Task: estimate the rev-vdW-DF2 result for Al(N(CH3)2)(Me-amd) adsorbed on Al-terminated Ni2Al3(10-11) (Me-amd: N,N'-dimethylacetamidinate).
Answer: C-C bond length within the adsorbate 1.52 Å